Compound	Space group	System	Method	Result
spinel CdY₂S₄	-	at 1 gigapascals	PBE0@PBE	calculated smallest valence-to-conduction band gap at the same k-point 2.823 eV
TiWSi4	Amm2	-1% uniaxial strain along [100]	PET-MAD-S 1.6 (machine-learned potential)	strain-induced change in total energy 0.697 meV per atom; σ (uniaxial, tension positive) -1.606 GPa
SnHfSi₂O₈	#119	shear strain of +4.5% between the [100] and [001] directions	GGA-PBE	strain-induced change in total energy 6.377 meV per atom; shear stress σ_s 4.074 GPa
In₄Se₃S	#156	-	PET-OMat-S+D3(BJ) (machine-learned potential)	wavenumber of the lowest-lying optical phonon at the Brillouin zone centre (negative if imaginary) 13.65 cm-1
In2AlP2As	I-4m2	-	GFN1-xTB (tight binding)	volume per atom 24.8 Å^3/atom
Ga4TeSe3	P-3m1	P-3m1 order with 17% unlike pairs	PBE+D3(BJ)	ΔH_f -0.48 eV per atom
Cu₂ScPS₂	#139	-1% [100] uniaxial strain	GGA-PBEsol	volume per atom 17.7 Å^3/atom
SnHgAu₂	#187	-	GGA-PBE	DOS within ~0.4 eV of E_F 0.352 states/eV per atom